Computed values

Task: estimate the AM05 result for the point defect Hf_{Zr} (11-fold site) in Zr-Sn compound Zr2Sn in #194 (1 in every 24 substituted).
Answer: density of states N(E) averaged over approximately EF ± 0.4 eV 0.678 states/eV per atom

Task: estimate the DFT-r2SCAN result for calcium platinum gold oxide (CaPt2AuO6) in #12.
Answer: density of states N(E) averaged over approximately EF ± 0.4 eV 0.259 states/eV per atom

Task: estimate the DFT-PBEsol result for LiSr4Fe3O12 in Im-3m.
Answer: density of states N(E) averaged over approximately EF ± 0.4 eV 0.387 states/eV per atom and largest local spin magnetic moment μ_spin 2.292 μB

Q: What does DFT-HSE06 give for the W-Rh compound WRh2 in #11?
A: The density of states N(E) averaged over approximately EF ± 0.4 eV is 0.509 states/eV per atom.

Task: estimate the DFT-r2SCAN result for the point defect Y_{In} in L12 Pt3In in #221 (x_Y = 12.5%).
Answer: density of states N(E) averaged over approximately EF ± 0.4 eV 0.661 states/eV per atom

Q: What does rSCAN give for calcium iridium rhodium oxide (Ca2IrRhO6) in #12?
A: The density of states N(E) averaged over approximately EF ± 0.4 eV is 0.558 states/eV per atom and the largest local spin magnetic moment μ_spin is 0.000 μB.

Task: estimate the optB86b-vdW result for the Mg-Y compound Mg2Y in #141.
Answer: density of states N(E) averaged over approximately EF ± 0.4 eV 0.985 states/eV per atom

Task: estimate the rVV10 result for tantalum tungsten molybdenum selenide (Ta2WMoSe8) in #1.
Answer: density of states N(E) averaged over approximately EF ± 0.4 eV 0.545 states/eV per atom